DFT results

Crystal	Symmetry	Case	Method	Mean outward NN displacement Δr around the defect [Å]	Maximum atomic displacement in the host lattice [Å]
hexagonal Zn2CuSr2Sb3	P63/mmc, hexagonal	neutral Cu on the Zn site (CuZn), supercell of 48 atoms	DFT (r2SCAN)	-0.025	0.073
hexagonal Nb2SSe3	P-6m2, hexagonal	neutral Se vacancy defect (VSe) (site 1 of 3), supercell of 36 atoms	r2SCAN+D3(BJ)	0.256	0.609
monoclinic HfSc2SiO7	Cm, monoclinic	neutral Hf vacancy defect (VHf), supercell of 44 atoms	hybrid DFT (HSE06)	0.166	0.632
monoclinic Lu2CaPo4	P2/m, monoclinic	neutral Po vacancy defect (VPo) (5-fold site), supercell of 28 atoms	DFT (r2SCAN)	-0.117	0.146